DFT results

Q: What does DFT-r2SCAN give for ZnP$_{4}$ (P2$_{1}$/c)?
A: The hole mass (at 5° from [10−1]) is 0.14 m_e, the hole mass (along b) is 0.24 m_e and the hole mass (at 26° from the normal to the bc plane) is 0.74 m_e.

Q: What does r2SCAN+rVV10 give for C$_{16}$H$_{16}$Au$_{2}$Cl$_{4}$CuN$_{10}$ (C2/m)?
A: The hole mass (along b) is 5.9 m_e.

Q: What does r2SCAN+rVV10 give for C$_{10}$H$_{8}$Cl$_{3}$NOS (P-1)?
A: The hole mass (at 19° from the normal to the ac plane) is 11 m_e, the hole mass (at 25° from [1−11]) is 18 m_e and the hole mass (at 4° from [10−1]) is 50 m_e.

Task: estimate the r2SCAN+rVV10 result for CsAgMgTe2 (I-4m2).
Answer: hole mass (in the ab plane) 0.62 m_e and hole mass (along c) 13 m_e

Q: What does r2SCAN+U+rVV10 give for NaFeCl$_{3}$ (P2$_{1}$/m)?
A: The hole mass (along b) is 8.5 m_e.

Q: What does r2SCAN+rVV10 give for PtAt$_{2}$Br$_{2}$ (Cmmm)?
A: The hole mass (along a) is 0.86 m_e, the hole mass (along c) is 3.6 m_e and the hole mass (along b) is 4.5 m_e.

Q: What does DFT-r2SCAN give for Na$_{3}$POS$_{3}$ (Cmc2$_{1}$)?
A: The hole mass (along b) is 3.8 m_e, the hole mass (along a) is 7.0 m_e and the hole mass (along c) is 14 m_e.

Q: What does r2SCAN+rVV10 give for UZr2S6 (P-31m)?
A: The hole mass (in the ab plane) is 0.65 m_e and the hole mass (along c) is 38 m_e.

Q: What does r2SCAN+rVV10 give for C$_{26}$H$_{24}$N$_{2}$O$_{10}$S$_{2}$Zn (P-1)?
A: The hole mass (at 19° from the normal to the ab plane) is 3.5 m_e and the hole mass (at 19° from b) is 7.6 m_e.

Q: What does r2SCAN+rVV10 give for KInCl$_{3}$ (P-3)?
A: The hole mass (in the ab plane) is 3.1 m_e and the hole mass (along c) is 4.3 m_e.

Task: estimate the r2SCAN+rVV10 result for C$_{10}$H$_{10}$Cl$_{2}$N$_{2}$O$_{4}$ (P2$_{1}$/c).
Answer: hole mass (at 2° from a) 4.6 m_e, hole mass (along b) 5.4 m_e and hole mass (at 2° from the normal to the ab plane) 44 m_e

Task: estimate the DFT-r2SCAN result for Na$_{5}$CuO$_{2}$Te (P4/mmm).
Answer: hole mass (in the ab plane) 3.9 m_e and hole mass (along c) 1.7 m_e

Q: What does r2SCAN+U give for NiCrO(PO$_{4}$) (C2/c)?
A: The hole mass (at 10° from [101]) is 1.2 m_e, the hole mass (along b) is 4.3 m_e and the hole mass (at 6° from [10−1]) is 9.1 m_e.

Task: estimate the r2SCAN+rVV10 result for Rb$_{3}$Ac$_{3}$NpS$_{8}$ (R-3m).
Answer: hole mass (in the ab plane) 1.5 m_e and hole mass (along c) 13 m_e

Q: What does r2SCAN+rVV10 give for Cs$_{4}$Ag$_{2}$SbP (Amm2)?
A: The hole mass (along b) is 1.0 m_e, the hole mass (along a) is 2.6 m_e and the hole mass (along c) is 3.2 m_e.

Q: What does r2SCAN+rVV10 give for CsCrSe$_{3}$ (P-1)?
A: The hole mass (at 16° from a) is 1.4 m_e, the hole mass (at 4° from c) is 8.6 m_e and the hole mass (at 2° from the normal to the ac plane) is 32 m_e.

Q: What does r2SCAN+U+rVV10 give for V$_{3}$OF$_{11}$ (P2$_{1}$)?
A: The hole mass (along a) is 3.2 m_e and the hole mass (along b) is 25 m_e.

Q: What does r2SCAN+rVV10 give for C$_{8}$H$_{5}$Cl$_{2}$NO (P2$_{1}$/c)?
A: The hole mass (at 10° from the normal to the bc plane) is 1.9 m_e, the hole mass (along b) is 2.0 m_e and the hole mass (at 10° from c) is 29 m_e.

Task: estimate the DFT-r2SCAN result for Rb$_{2}$SrCeO$_{4}$ (P2/m).
Answer: hole mass (at 3° from [10−1]) 0.89 m_e, hole mass (along [101]) 9.6 m_e and hole mass (along b) 14 m_e

Task: estimate the DFT-r2SCAN result for Sr$_{3}$MgTa$_{2}$O$_{9}$ (P-3m1).
Answer: hole mass (in the ab plane) 1.9 m_e and hole mass (along c) 1.9 m_e

Q: What does DFT-r2SCAN give for Ba2CuWO6 (I4/mmm)?
A: The hole mass (in the ab plane) is 4.7 m_e and the hole mass (along c) is 0.85 m_e.

Q: What does DFT-r2SCAN give for Ca$_{2}$N$_{2}$S (C2/c)?
A: The hole mass (along b) is 1.5 m_e, the hole mass (at 24° from [10−1]) is 2.1 m_e and the hole mass (at 12° from [101]) is 7.1 m_e.

Task: estimate the r2SCAN+U result for Li$_{2}$NiO$_{2}$ (Immm).
Answer: hole mass (along a) 2.0 m_e, hole mass (along c) 2.2 m_e and hole mass (along b) 25 m_e

Task: estimate the r2SCAN+rVV10 result for KLiNpSe$_{3}$ (P2$_{1}$/m).
Answer: hole mass (along [101]) 1.7 m_e, hole mass (along b) 2.6 m_e and hole mass (along [10−1]) 19 m_e

Task: estimate the DFT-r2SCAN result for Sr$_{2}$BeZrS$_{5}$ (Cmc2$_{1}$).
Answer: hole mass (along c) 1.2 m_e, hole mass (along a) 1.7 m_e and hole mass (along b) 1.8 m_e

Q: What does DFT-r2SCAN give for Cs$_{2}$CeTe$_{3}$O$_{12}$ (R-3m)?
A: The hole mass (in the ab plane) is 3.8 m_e and the hole mass (along c) is 1.3 m_e.

Task: estimate the r2SCAN+rVV10 result for K$_{2}$PtAs$_{2}$Se$_{6}$ (P-3).
Answer: hole mass (in the ab plane) 1.8 m_e and hole mass (along c) 1.6 m_e

Task: estimate the DFT-r2SCAN result for Sr$_{6}$Au(CN$_{2}$)$_{2}$N$_{3}$ (P2$_{1}$2$_{1}$2).
Answer: hole mass (along c) 3.3 m_e and hole mass (along a) 25 m_e

Task: estimate the DFT-r2SCAN result for CuGaOS (P2$_{1}$/c).
Answer: hole mass (along c) 1.0 m_e, hole mass (along b) 1.6 m_e and hole mass (normal to the bc plane) 35 m_e

Task: estimate the r2SCAN+rVV10 result for C$_{5}$H$_{14}$N$_{2}$O$_{7}$Se$_{2}$V (P2$_{1}$).
Answer: hole mass (along b) 1.8 m_e and hole mass (along c) 1.8 m_e

Task: estimate the DFT-r2SCAN result for LiMgRhF$_{6}$ (P4$_{2}$nm).
Answer: hole mass (in the ab plane) 30 m_e and hole mass (along c) 28 m_e

Q: What does DFT-r2SCAN give for SrInNbO$_{5}$ (C2/c)?
A: The hole mass (at 15° from the normal to the ab plane) is 1.7 m_e, the hole mass (at 15° from a) is 4.1 m_e and the hole mass (along b) is 7.0 m_e.